DFT results

- LaYBiTe in R3m, neutral Y vacancy, 52-atom cell: r²SCAN density of states within about 0.4 eV of the Fermi level 0.389 states/eV per atom
- orthorhombic BaCaCdSb2 in Cmc21, cadmium-site silver, 1 of 6 replaced: optB88-vdW (remark: doubtful: it includes the strain energy of another functional's geometry) substitution energy 0.5 eV
- monoclinic FeIr2Ni8 in C2/m: GGA-PBEsol (remark: doubtful) magnetic moment 0.7 μB/atom
- rhombohedral GeSi11 in R3, germanium-site indium, 1 of 4 replaced: AM05 (remark: doubtful: it includes the strain energy of another functional's geometry) substitution energy 1.2 eV
- A15 Nb3Ge in Pm-3n: DFT-LDA density of states within about 0.4 eV of the Fermi level 1.093 states/eV per atom
- 6R-TaS2 in R3m, C substituting for S (site 3 of 4), 1 in 16: r²SCAN+D3(BJ) density of states within about 0.4 eV of the Fermi level 0.400 states/eV per atom
- orthorhombic CaRh2B2 in Fddd: r²SCAN+SOC density of states within about 0.2 eV of the Fermi level 0.181 states/eV per atom
- monoclinic InAlS3 in C2/m, neutral antisite aluminum on the indium sublattice, 30-atom cell, μi = μi(pure element): mBEEF (remark: doubtful: it includes the strain energy of another functional's geometry) formation energy -1.3 eV